{"formula": "La2Ni3Ga2", "sg": "P21/m", "case": "neutral La vacancy (12-fold site), 28-atom cell", "xc": "HISS", "near-Fermi-level density of states (DOS, window half-width ≈ 0.4 eV) [states/eV per atom]": 0.430}